Computed values

crystal & space group & system & theory & D(E) averaged from about 0.4 eV below to about 0.4 eV above E$_F$ [states/eV per atom] \\
\hline
Ge$_3$Si & R$\bar{3}$ & neutral germanium vacancy, supercell size: 64 atoms & DFT (PBEsol) & 0.188 \\
Sb2AsS2 & C2/m & Al substituting for As, 1 in 6 & rVV10 & 0.112 \\